At the ωB97M-V/C-PCM//B3LYP-D4 level, the oxidation of the Si-Ge bond in the SiGe cluster model Si(OH)<sub>3</sub>-Ge(GeH<sub>3</sub>)<sub>3</sub> by aqueous peracetic acid (3 extra explicit H2O, [etchant] = 1 M, multistep oxidation pathway) (remark: this method missed its lab check; in ωB97M-V/SMD it lies below a neighboring minimum, so is no barrier from that side) shows a Gibbs energy ΔG of transition state 2 (transfer of hydrogen) relative to the infinitely separated reactants at 25 °C of 58.9 kJ mol⁻¹.

According to r2SCAN ΔSCF on r2SCAN+rVV10 geometries, a surface O atom (bonded to 3 Zn, and to Zr of the adsorbate; 1.4 Å below the adsorbate-free surface's top heavy atom) beside the adsorbed product of the step O-H* + ZrCl4 → O-ZrCl3* + HCl on hydroxylated w-ZnO(10-10), 3.0 OH_t + 3.0 OH_b + 3.0 H<sub>2</sub>O per nm² (coverage 0.75 × 10¹⁴ cm⁻²) (remark: its lab check passed, but had no case like this; the product may have lower forms) has a binding energy E<sub>b</sub> of the oxygen 1s level with respect to the vacuum level of the surface without adsorbates (calibrated to one measured line) of 535.27 eV, a XPS chemical shift of O 1s from the substrate component of 0.31 eV, an O 1s BE shift from the substrate line (initial-state part only) of 0.29 eV and a final-state relaxation term in BE(O 1s) − BE(substrate O 1s) of 0.02 eV.